Relaxed structures from a DFT study of In on Hf's site in HfO2 (Pca21)

They can include metastable forms and reference structures, such as a clean host or a free molecule. Learned potentials proposed many of the starting structures, and made any amorphous part.

A periodic cell (Hf47InO96, charge -3), relaxed in HSE06:
144
Lattice="-5.2461 -10.0602 5.0588 -5.2461 5.0301 -10.1176 5.2461 -5.0301 -10.1176" pbc="T T T"
Hf -0.188 -1.171 -17.705
O -1.437 -4.85 -16.432
O -1.407 0.213 -16.439
O -0.705 -2.166 -15.895
Hf 0.206 -3.879 -15.214
Hf -2.439 -1.174 -15.189
Hf -2.458 -6.191 -15.135
O -3.796 -5.183 -13.87
O -1.193 -4.832 -13.906
O -3.828 -0.183 -13.946
O -1.213 0.181 -13.916
O -4.524 -7.878 -13.373
O -1.931 -2.157 -13.387
O -1.943 -7.166 -13.3
O 0.687 -2.879 -13.331
O -4.526 -2.837 -13.346
Hf -2.784 -8.899 -12.653
Hf -0.172 -6.201 -12.654
Hf 2.444 -3.86 -12.659
Hf -5.381 -6.2 -12.622
Hf -2.782 -3.804 -12.582
Hf -0.201 -1.191 -12.613
Hf -2.787 1.173 -12.641
O -4.026 -10.251 -11.393
O -1.399 -9.852 -11.376
O 1.212 -5.217 -11.399
O -1.413 -4.861 -11.38
O 3.827 -4.84 -11.382
O -3.99 -0.135 -11.448
O -1.4 0.237 -11.382
O -4.031 -5.199 -11.349
O -6.023 -2.233 -10.918
O -0.773 -2.228 -10.9
O -3.37 2.268 -10.918
O -3.329 -7.895 -10.827
O -5.936 -7.208 -10.821
O -0.697 -7.189 -10.812
O 1.924 -2.861 -10.822
O -3.349 -2.839 -10.765
Hf -2.463 -11.271 -10.127
Hf -5.069 -8.903 -10.105
Hf 0.148 -8.898 -10.117
Hf -2.458 -6.205 -10.114
Hf 2.797 -6.219 -10.119
Hf -5.07 -3.817 -10.067
Hf 0.156 -3.848 -10.148
Hf -5.014 1.12 -10.035
Hf -2.479 -1.053 -9.949
O -4.409 -0.739 -9.134
O -0.775 -0.202 -9.043
O -3.844 -10.26 -8.859
O 1.382 -5.228 -8.879
O -6.491 -4.856 -8.86
O -1.23 -4.823 -8.86
O 4.023 -4.829 -8.865
O -1.24 -9.862 -8.845
O -3.843 -5.263 -8.844
O -6.637 0.285 -8.844
O -1.928 -12.214 -8.279
O -4.541 -7.908 -8.29
O 0.671 -7.907 -8.3
O -7.146 -7.204 -8.322
O -1.923 -7.198 -8.302
O 0.714 -2.884 -8.34
O -7.206 -2.184 -8.335
O -4.722 2.196 -8.337
O 3.227 -7.118 -8.247
O -2.002 -2.137 -8.192
O -4.657 -3.053 -8.106
In -2.735 1.141 -7.795
Hf -0.176 -11.233 -7.587
Hf -2.788 -8.906 -7.597
Hf 2.422 -8.877 -7.591
Hf -5.418 -6.201 -7.584
Hf -0.175 -6.195 -7.607
Hf -8.068 -3.874 -7.589
Hf -2.82 -3.859 -7.558
Hf 2.458 -3.876 -7.615
Hf -5.5 -1.202 -7.565
Hf -0.069 -1.22 -7.511
O 1.227 -5.225 -6.353
O -4.007 -10.277 -6.322
O 1.206 -10.244 -6.304
O -1.397 -9.86 -6.313
O -4.016 -5.262 -6.302
O -9.305 -5.183 -6.339
O -6.656 -4.851 -6.336
O -1.396 -4.855 -6.33
O -4.072 -0.283 -6.331
O -1.283 0.161 -6.329
O -0.688 -12.222 -5.77
O -3.285 -7.899 -5.79
O 1.924 -7.889 -5.754
O -5.934 -7.201 -5.765
O -0.68 -7.189 -5.782
O -8.574 -2.848 -5.776
O 1.907 -2.849 -5.827
O -3.298 -2.9 -5.708
O -5.99 -2.191 -5.68
O -0.713 -2.212 -5.741
O -3.334 2.15 -5.674
Hf 0.173 -13.914 -5.064
Hf -5.011 -8.897 -5.057
Hf -7.684 -6.202 -5.051
Hf -2.441 -6.202 -5.065
Hf -5.059 -3.854 -5.06
Hf 0.183 -3.876 -5.061
Hf -2.449 -1.133 -5.12
Hf -2.419 -11.233 -5.044
Hf 0.19 -8.87 -5.038
O -3.622 -10.178 -3.768
O -1.115 -9.886 -3.776
O -9.098 -5.197 -3.814
O -3.825 -5.223 -3.78
O -1.208 -4.833 -3.794
O -6.451 -4.737 -3.798
O -3.832 -0.2 -3.808
O -1.23 0.192 -3.794
O -1.898 -7.195 -3.293
O 0.709 -2.855 -3.291
O -1.89 -12.244 -3.236
O -4.549 -7.9 -3.228
O -7.147 -6.997 -3.237
O -4.543 -2.869 -3.215
O -1.934 -2.154 -3.243
Hf -2.726 -8.85 -2.489
Hf -5.418 -6.191 -2.533
Hf -0.156 -6.181 -2.51
Hf -2.783 -3.84 -2.52
Hf -0.187 -1.204 -2.515
O -3.959 -10.251 -1.251
O -1.382 -9.888 -1.252
O -4.016 -5.204 -1.252
O -1.395 -4.866 -1.269
O -3.351 -7.876 -0.708
O -5.933 -7.17 -0.692
O -3.343 -2.867 -0.701
O -0.744 -2.206 -0.733
Hf -2.437 -11.238 0.003
Hf -5.087 -8.899 -0.019
Hf -2.464 -6.171 0.003
O -3.851 -10.261 1.259
O -3.907 -5.248 1.274
O -4.57 -7.91 1.834

A periodic cell (Hf47InO96, charge -1), relaxed in HSE06:
144
Lattice="-5.2461 -10.0602 5.0588 -5.2461 5.0301 -10.1176 5.2461 -5.0301 -10.1176" pbc="T T T"
Hf -0.168 -1.177 -17.703
O -1.439 -4.845 -16.438
O -1.404 0.193 -16.44
O -0.707 -2.163 -15.895
Hf -2.46 -6.204 -15.173
Hf 0.167 -3.859 -15.175
Hf -2.451 -1.171 -15.177
O -3.847 -5.221 -13.91
O -1.233 -4.834 -13.915
O -3.836 -0.197 -13.911
O -1.215 0.189 -13.916
O -4.54 -7.891 -13.359
O -1.919 -7.195 -13.361
O -4.546 -2.864 -13.361
O 0.709 -2.855 -13.361
O -1.92 -2.167 -13.366
Hf -0.162 -6.195 -12.657
Hf 2.457 -3.873 -12.657
Hf -2.79 -8.886 -12.642
Hf -5.415 -6.201 -12.643
Hf -2.794 -3.857 -12.648
Hf -0.169 -1.175 -12.647
Hf -2.796 1.173 -12.649
O -4.031 -10.245 -11.382
O -1.408 -9.866 -11.377
O -4.023 -5.221 -11.383
O 1.222 -5.225 -11.38
O -1.402 -4.838 -11.388
O 3.842 -4.831 -11.362
O -4.03 -0.189 -11.389
O -1.406 0.189 -11.39
O -3.322 -7.89 -10.829
O -5.941 -7.192 -10.831
O -0.698 -7.195 -10.831
O -3.327 -2.862 -10.842
O 1.924 -2.865 -10.833
O -5.951 -2.169 -10.835
O -0.701 -2.171 -10.843
O -3.321 2.167 -10.84
Hf -2.449 -11.235 -10.108
Hf -5.074 -8.885 -10.115
Hf 0.168 -8.886 -10.109
Hf -2.444 -6.199 -10.115
Hf 2.8 -6.208 -10.113
Hf -5.072 -3.856 -10.115
Hf 0.179 -3.855 -10.115
Hf -2.45 -1.173 -10.122
Hf -5.067 1.174 -10.105
O -3.839 -10.244 -8.853
O -3.836 -5.216 -8.853
O 1.411 -5.224 -8.852
O -6.46 -4.841 -8.854
O -1.206 -4.847 -8.859
O -3.832 -0.192 -8.866
O -1.22 0.182 -8.868
O -1.216 -9.867 -8.845
O 4.032 -4.84 -8.843
O -6.461 0.191 -8.849
O -1.927 -12.218 -8.29
O -4.543 -7.893 -8.301
O 0.695 -7.897 -8.293
O -7.162 -7.199 -8.304
O -1.922 -7.2 -8.305
O 3.32 -7.194 -8.288
O -4.547 -2.856 -8.32
O 0.717 -2.859 -8.314
O -7.172 -2.17 -8.306
O -1.916 -2.177 -8.327
O -4.536 2.175 -8.31
Hf -0.174 -11.24 -7.583
Hf -2.794 -8.887 -7.582
Hf 2.446 -8.887 -7.583
Hf -5.418 -6.203 -7.585
Hf -0.173 -6.202 -7.585
Hf -8.044 -3.857 -7.585
Hf 2.453 -3.857 -7.585
Hf -2.799 -3.844 -7.574
Hf -5.415 -1.168 -7.579
Hf -0.185 -1.173 -7.574
Hf -2.789 1.154 -7.565
O -4.097 -0.119 -6.371
O -4.033 -10.253 -6.324
O 1.203 -10.247 -6.32
O -1.415 -9.873 -6.318
O -9.271 -5.217 -6.317
O -4.034 -5.246 -6.323
O 1.216 -5.221 -6.326
O -1.412 -4.861 -6.331
O -6.653 -4.842 -6.322
O -1.36 0.232 -6.344
O -0.7 -12.224 -5.764
O -3.326 -7.9 -5.769
O 1.914 -7.891 -5.769
O -5.951 -7.201 -5.771
O -0.708 -7.203 -5.774
O -8.578 -2.862 -5.774
O -3.363 -2.909 -5.803
O 1.942 -2.875 -5.767
O -5.96 -2.164 -5.77
O -0.669 -2.206 -5.819
O -3.324 2.182 -5.767
Hf 0.169 -13.92 -5.053
Hf -2.457 -11.239 -5.053
Hf -5.078 -8.891 -5.053
Hf 0.164 -8.887 -5.055
Hf -2.459 -6.202 -5.056
Hf -5.068 -3.854 -5.056
Hf 0.169 -3.855 -5.059
Hf -7.697 -6.207 -5.048
In -2.454 -1.214 -5.011
O -3.837 -10.246 -3.796
O -1.218 -9.871 -3.792
O -9.084 -5.215 -3.792
O -3.846 -5.229 -3.792
O -6.468 -4.844 -3.787
O -1.219 -4.841 -3.798
O -3.878 -0.177 -3.79
O -1.197 0.221 -3.752
O 0.712 -2.86 -3.252
O -1.915 -12.227 -3.24
O -4.545 -7.896 -3.241
O -7.166 -7.201 -3.237
O -1.92 -7.199 -3.243
O -4.546 -2.871 -3.235
O -1.898 -2.183 -3.112
Hf -2.796 -8.889 -2.523
Hf -5.421 -6.207 -2.52
Hf -0.173 -6.201 -2.527
Hf -2.799 -3.861 -2.511
Hf -0.174 -1.173 -2.515
O -4.009 -10.262 -1.265
O -1.399 -9.869 -1.265
O -4.034 -5.224 -1.256
O -1.404 -4.843 -1.259
O -3.328 -7.895 -0.716
O -5.94 -7.181 -0.694
O -3.323 -2.878 -0.683
O -0.679 -2.15 -0.667
Hf -2.451 -11.233 0.002
Hf -5.089 -8.904 -0.001
Hf -2.455 -6.209 0.008
O -3.835 -10.25 1.264
O -3.84 -5.222 1.269
O -4.54 -7.889 1.82

A periodic cell (Hf47InO96, charge +1, net moment 2 μB), relaxed in HSE06:
144
Lattice="-5.2461 -10.0602 5.0588 -5.2461 5.0301 -10.1176 5.2461 -5.0301 -10.1176" pbc="T T T"
Hf -0.169 -1.169 -17.705
O -1.427 -4.841 -16.431
O -1.433 0.219 -16.433
O -0.705 -2.152 -15.896
Hf -2.444 -6.196 -15.164
Hf 0.162 -3.846 -15.17
Hf -2.441 -1.185 -15.175
O -3.84 -5.223 -13.908
O -1.22 -4.835 -13.905
O -3.845 -0.183 -13.905
O -1.225 0.19 -13.911
O -4.537 -7.879 -13.351
O -1.888 -7.208 -13.363
O -4.545 -2.868 -13.353
O 0.706 -2.855 -13.362
O -1.922 -2.17 -13.366
Hf -2.789 -8.881 -12.631
Hf -5.424 -6.195 -12.641
Hf -0.159 -6.195 -12.646
Hf -2.789 -3.863 -12.645
Hf 2.453 -3.854 -12.649
Hf -0.173 -1.174 -12.648
Hf -2.797 1.168 -12.621
O -4.044 -10.242 -11.379
O -1.414 -9.876 -11.377
O -4.028 -5.228 -11.378
O 1.226 -5.228 -11.376
O -1.4 -4.843 -11.384
O 3.843 -4.84 -11.374
O -4.036 -0.181 -11.38
O -1.423 0.196 -11.397
O -3.338 2.195 -10.857
O -3.346 -7.882 -10.828
O -6.016 -7.209 -10.834
O -0.704 -7.205 -10.835
O -3.325 -2.863 -10.835
O 1.923 -2.863 -10.846
O -5.948 -2.173 -10.813
O -0.705 -2.159 -10.835
Hf -2.459 -11.235 -10.108
Hf -5.088 -8.886 -10.112
Hf 0.16 -8.886 -10.103
Hf -2.45 -6.202 -10.114
Hf 2.796 -6.219 -10.108
Hf -5.056 -3.86 -10.106
Hf 0.174 -3.853 -10.125
Hf -2.455 -1.173 -10.115
Hf -5.078 1.188 -10.102
O -3.848 -10.245 -8.856
O -3.841 -5.221 -8.851
O 1.404 -5.224 -8.855
O -6.465 -4.84 -8.852
O -1.21 -4.841 -8.851
O -3.831 -0.182 -8.861
O -1.22 0.203 -8.889
O -1.221 -9.867 -8.849
O 4.021 -4.829 -8.846
O -6.459 0.198 -8.839
O 0.736 -2.847 -8.351
O -1.917 -12.225 -8.302
O -4.561 -7.89 -8.3
O 0.703 -7.895 -8.308
O -7.216 -7.199 -8.31
O -1.922 -7.2 -8.302
O 3.32 -7.191 -8.289
O -4.526 -2.853 -8.305
O -7.161 -2.161 -8.288
O -1.89 -2.16 -8.297
O -4.534 2.185 -8.311
Hf -0.134 -1.13 -7.661
Hf -0.172 -11.231 -7.583
Hf -2.801 -8.894 -7.592
Hf 2.451 -8.89 -7.576
Hf -5.421 -6.199 -7.579
Hf -0.176 -6.217 -7.596
Hf 2.446 -3.87 -7.625
Hf -8.031 -3.83 -7.564
Hf -2.782 -3.848 -7.592
Hf -5.405 -1.157 -7.581
Hf -2.794 1.168 -7.574
O -4.089 -0.114 -6.365
O -1.353 0.179 -6.364
O -4.039 -10.247 -6.328
O 1.208 -10.247 -6.32
O -1.416 -9.868 -6.323
O -9.254 -5.185 -6.293
O -4.026 -5.22 -6.325
O 1.231 -5.237 -6.33
O -1.397 -4.859 -6.316
O -6.643 -4.831 -6.32
O -0.483 -2.249 -5.861
O -0.703 -12.22 -5.768
O -3.332 -7.897 -5.782
O 1.914 -7.896 -5.766
O -5.957 -7.193 -5.782
O -0.704 -7.196 -5.766
O -3.255 -2.903 -5.783
O -8.568 -2.847 -5.764
O 1.792 -2.814 -5.76
O -5.921 -2.16 -5.766
O -3.322 2.174 -5.769
Hf -2.453 -11.238 -5.063
Hf -5.079 -8.877 -5.072
Hf 0.168 -8.893 -5.053
Hf -2.466 -6.227 -5.062
Hf -5.046 -3.843 -5.055
In -2.493 -1.128 -5.082
Hf 0.173 -13.889 -5.026
Hf -7.691 -6.188 -5.044
Hf 0.145 -4.005 -5.033
O -3.838 -10.242 -3.807
O -1.22 -9.874 -3.791
O -3.866 -5.266 -3.79
O -9.08 -5.205 -3.783
O -1.253 -4.874 -3.767
O -6.448 -4.827 -3.791
O -3.859 -0.184 -3.775
O -1.207 0.171 -3.765
O -7.17 -7.194 -3.25
O -1.918 -12.231 -3.246
O -4.549 -7.907 -3.245
O -1.926 -7.203 -3.235
O 0.566 -2.858 -3.24
O -4.449 -2.845 -3.248
O -1.78 -2.294 -3.203
Hf -2.795 -8.884 -2.522
Hf -5.442 -6.227 -2.527
Hf -0.176 -6.238 -2.487
Hf -2.844 -3.985 -2.482
Hf -0.112 -1.09 -2.471
O -4.008 -10.249 -1.267
O -1.391 -9.85 -1.261
O -4.043 -5.242 -1.255
O -1.413 -4.86 -1.236
O -3.327 -7.899 -0.703
O -5.955 -7.205 -0.713
O -3.322 -2.877 -0.724
O -0.688 -2.138 -0.676
Hf -2.443 -11.173 0.014
Hf -5.086 -8.893 0.003
Hf -2.454 -6.221 0.038
O -3.834 -10.238 1.287
O -3.842 -5.221 1.27
O -4.543 -7.892 1.822

A periodic cell (Hf47InO96, net moment 1 μB), relaxed in HSE06:
144
Lattice="-5.2461 -10.0602 5.0588 -5.2461 5.0301 -10.1176 5.2461 -5.0301 -10.1176" pbc="T T T"
Hf -0.168 -1.178 -17.709
O -1.437 -4.845 -16.434
O -1.43 0.218 -16.435
O -0.702 -2.155 -15.901
Hf -2.456 -6.204 -15.171
Hf 0.159 -3.856 -15.17
Hf -2.434 -1.19 -15.178
O -3.848 -5.228 -13.911
O -1.237 -4.836 -13.91
O -3.826 -0.219 -13.903
O -1.217 0.186 -13.913
O -4.547 -7.893 -13.362
O -1.919 -7.199 -13.361
O 0.709 -2.848 -13.363
O -1.915 -2.177 -13.367
O -4.547 -2.877 -13.349
Hf -0.169 -6.198 -12.653
Hf 2.457 -3.864 -12.653
Hf -2.796 -8.885 -12.642
Hf -5.421 -6.206 -12.648
Hf -2.793 -3.866 -12.649
Hf -0.169 -1.175 -12.646
Hf -2.789 1.182 -12.633
O -4.043 -10.244 -11.384
O -1.416 -9.874 -11.381
O -4.029 -5.229 -11.38
O 1.221 -5.23 -11.378
O -1.406 -4.842 -11.383
O 3.843 -4.843 -11.37
O -4.023 -0.194 -11.378
O -1.403 0.188 -11.385
O -3.345 -7.884 -10.834
O -6.007 -7.211 -10.841
O -0.707 -7.202 -10.831
O -3.321 -2.863 -10.835
O 1.925 -2.869 -10.844
O -5.948 -2.169 -10.813
O -0.7 -2.166 -10.836
O -3.317 2.169 -10.834
Hf -2.456 -11.237 -10.111
Hf -5.083 -8.887 -10.114
Hf 0.164 -8.89 -10.113
Hf -2.449 -6.204 -10.115
Hf 2.798 -6.215 -10.122
Hf -5.055 -3.855 -10.109
Hf 0.174 -3.859 -10.126
Hf -2.447 -1.171 -10.115
Hf -5.066 1.172 -10.104
O -3.843 -10.242 -8.86
O -1.218 -9.868 -8.852
O -3.839 -5.219 -8.853
O 1.406 -5.231 -8.857
O -6.464 -4.835 -8.857
O -3.825 -0.191 -8.856
O -1.214 0.202 -8.875
O -1.208 -4.844 -8.85
O 4.021 -4.837 -8.849
O -6.458 0.194 -8.843
O 0.737 -2.853 -8.353
O -1.924 -12.217 -8.297
O -4.545 -7.889 -8.305
O 0.697 -7.898 -8.297
O -7.165 -7.196 -8.321
O -1.921 -7.198 -8.301
O 3.32 -7.192 -8.291
O -4.528 -2.856 -8.306
O -7.169 -2.166 -8.292
O -1.883 -2.169 -8.298
O -4.534 2.176 -8.308
Hf -0.172 -11.236 -7.586
Hf -2.795 -8.893 -7.591
Hf 2.449 -8.89 -7.581
Hf -5.414 -6.198 -7.583
Hf -0.175 -6.215 -7.588
Hf 2.449 -3.876 -7.631
Hf -8.046 -3.849 -7.574
Hf -2.782 -3.848 -7.583
Hf -5.412 -1.164 -7.578
Hf -0.134 -1.138 -7.648
Hf -2.788 1.156 -7.56
O -4.1 -0.117 -6.362
O -4.028 -10.25 -6.33
O 1.204 -10.251 -6.321
O -1.411 -9.869 -6.323
O -9.27 -5.22 -6.318
O -4.022 -5.227 -6.324
O 1.236 -5.233 -6.326
O -1.394 -4.852 -6.308
O -6.647 -4.837 -6.326
O -1.366 0.145 -6.344
O -0.702 -12.228 -5.773
O -3.325 -7.896 -5.779
O 1.916 -7.9 -5.764
O -5.951 -7.196 -5.785
O -0.701 -7.196 -5.766
O -8.575 -2.863 -5.772
O -3.272 -2.902 -5.786
O 1.817 -2.811 -5.782
O -5.934 -2.162 -5.764
O -0.43 -2.246 -5.84
O -3.321 2.172 -5.765
Hf 0.169 -13.922 -5.058
Hf -2.45 -11.243 -5.066
Hf -5.076 -8.879 -5.072
Hf 0.165 -8.894 -5.054
Hf -2.464 -6.215 -5.05
Hf -5.051 -3.848 -5.051
Hf -7.695 -6.198 -5.049
Hf 0.173 -3.997 -4.997
In -2.488 -1.168 -4.994
O -3.838 -10.244 -3.809
O -1.221 -9.88 -3.794
O -9.086 -5.214 -3.794
O -3.839 -5.227 -3.79
O -1.223 -4.88 -3.766
O -6.457 -4.838 -3.797
O -3.893 -0.165 -3.776
O -1.201 0.216 -3.759
O -4.54 -7.893 -3.254
O -1.92 -12.233 -3.249
O -7.167 -7.199 -3.242
O -1.917 -7.209 -3.239
O -4.534 -2.864 -3.241
O 0.712 -2.894 -3.231
O -1.876 -2.205 -3.17
Hf -2.795 -8.882 -2.526
Hf -5.423 -6.208 -2.526
Hf -0.172 -6.232 -2.488
Hf -2.797 -3.863 -2.508
Hf -0.169 -1.188 -2.52
O -4.004 -10.241 -1.277
O -1.389 -9.852 -1.264
O -4.041 -5.228 -1.256
O -1.408 -4.849 -1.248
O -3.325 -7.893 -0.714
O -5.954 -7.208 -0.717
O -3.327 -2.877 -0.697
O -0.687 -2.161 -0.681
Hf -2.437 -11.17 0.015
Hf -5.089 -8.9 0.002
Hf -2.461 -6.207 0.018
O -3.841 -10.249 1.267
O -3.841 -5.22 1.27
O -4.54 -7.887 1.812

A periodic cell (Hf47InO96, charge -1), relaxed in HSE06:
144
Lattice="-5.2461 -10.0602 5.0588 -5.2461 5.0301 -10.1176 5.2461 -5.0301 -10.1176" pbc="T T T"
Hf -0.167 -1.177 -17.703
O -1.438 -4.845 -16.438
O -1.403 0.194 -16.44
O -0.706 -2.163 -15.895
Hf -2.459 -6.204 -15.173
Hf 0.168 -3.859 -15.175
Hf -2.45 -1.171 -15.177
O -3.846 -5.22 -13.91
O -1.232 -4.833 -13.915
O -3.835 -0.197 -13.911
O -1.213 0.19 -13.916
O -4.539 -7.89 -13.359
O -1.918 -7.195 -13.361
O -4.545 -2.863 -13.361
O 0.71 -2.854 -13.361
O -1.919 -2.166 -13.366
Hf -0.161 -6.195 -12.657
Hf 2.458 -3.872 -12.657
Hf -2.789 -8.886 -12.642
Hf -5.414 -6.201 -12.644
Hf -2.793 -3.857 -12.648
Hf -0.168 -1.175 -12.648
Hf -2.795 1.173 -12.649
O -4.03 -10.244 -11.383
O -1.407 -9.866 -11.377
O -4.022 -5.221 -11.383
O 1.223 -5.225 -11.38
O -1.401 -4.838 -11.388
O 3.843 -4.831 -11.362
O -4.029 -0.188 -11.389
O -1.405 0.19 -11.39
O -3.321 -7.89 -10.829
O -5.94 -7.192 -10.831
O -0.697 -7.195 -10.831
O -3.326 -2.862 -10.842
O 1.925 -2.865 -10.833
O -5.95 -2.168 -10.835
O -0.7 -2.17 -10.843
O -3.32 2.167 -10.84
Hf -2.448 -11.235 -10.108
Hf -5.073 -8.885 -10.115
Hf 0.169 -8.886 -10.109
Hf -2.443 -6.198 -10.115
Hf 2.801 -6.207 -10.113
Hf -5.071 -3.856 -10.115
Hf 0.18 -3.855 -10.115
Hf -2.449 -1.172 -10.122
Hf -5.066 1.174 -10.106
O -3.838 -10.243 -8.853
O -3.835 -5.216 -8.853
O 1.412 -5.224 -8.852
O -6.459 -4.841 -8.854
O -1.205 -4.847 -8.859
O -3.831 -0.192 -8.866
O -1.219 0.182 -8.868
O -1.215 -9.866 -8.845
O 4.033 -4.839 -8.843
O -6.46 0.192 -8.849
O -1.926 -12.217 -8.29
O -4.542 -7.892 -8.301
O 0.696 -7.897 -8.293
O -7.161 -7.199 -8.304
O -1.921 -7.199 -8.305
O 3.321 -7.194 -8.288
O -4.546 -2.856 -8.32
O 0.718 -2.858 -8.315
O -7.171 -2.17 -8.306
O -1.915 -2.177 -8.327
O -4.535 2.176 -8.31
Hf -0.173 -11.239 -7.583
Hf -2.793 -8.887 -7.582
Hf 2.447 -8.887 -7.583
Hf -5.417 -6.203 -7.585
Hf -0.172 -6.201 -7.585
Hf -8.043 -3.857 -7.585
Hf 2.454 -3.857 -7.585
Hf -2.798 -3.844 -7.574
Hf -5.414 -1.168 -7.579
Hf -0.184 -1.173 -7.574
Hf -2.788 1.155 -7.565
O -4.096 -0.119 -6.371
O -4.032 -10.252 -6.324
O 1.203 -10.247 -6.32
O -1.414 -9.873 -6.318
O -9.27 -5.217 -6.317
O -4.033 -5.246 -6.323
O 1.217 -5.22 -6.326
O -1.411 -4.86 -6.331
O -6.652 -4.842 -6.322
O -1.359 0.232 -6.344
O -0.699 -12.223 -5.764
O -3.325 -7.899 -5.769
O 1.915 -7.891 -5.769
O -5.95 -7.201 -5.771
O -0.707 -7.203 -5.774
O -8.577 -2.862 -5.774
O -3.362 -2.909 -5.803
O 1.943 -2.875 -5.767
O -5.959 -2.164 -5.771
O -0.668 -2.206 -5.819
O -3.323 2.182 -5.767
Hf 0.17 -13.92 -5.053
Hf -2.456 -11.238 -5.054
Hf -5.077 -8.891 -5.053
Hf 0.165 -8.887 -5.055
Hf -2.458 -6.202 -5.056
Hf -5.067 -3.853 -5.056
Hf 0.171 -3.854 -5.059
Hf -7.696 -6.206 -5.048
In -2.453 -1.213 -5.011
O -3.836 -10.246 -3.796
O -1.217 -9.87 -3.792
O -9.083 -5.215 -3.792
O -3.845 -5.229 -3.792
O -6.467 -4.844 -3.787
O -1.218 -4.841 -3.798
O -3.877 -0.176 -3.79
O -1.196 0.221 -3.752
O 0.713 -2.86 -3.252
O -1.914 -12.227 -3.241
O -4.544 -7.896 -3.241
O -7.165 -7.201 -3.237
O -1.919 -7.198 -3.243
O -4.544 -2.87 -3.236
O -1.897 -2.183 -3.113
Hf -2.795 -8.889 -2.523
Hf -5.42 -6.206 -2.52
Hf -0.172 -6.201 -2.527
Hf -2.798 -3.861 -2.511
Hf -0.173 -1.173 -2.515
O -4.008 -10.262 -1.265
O -1.398 -9.868 -1.265
O -4.033 -5.224 -1.256
O -1.403 -4.843 -1.26
O -3.327 -7.895 -0.717
O -5.939 -7.181 -0.694
O -3.322 -2.878 -0.683
O -0.678 -2.15 -0.667
Hf -2.45 -11.233 0.002
Hf -5.088 -8.904 -0.001
Hf -2.454 -6.208 0.007
O -3.834 -10.249 1.264
O -3.839 -5.221 1.269
O -4.539 -7.889 1.82
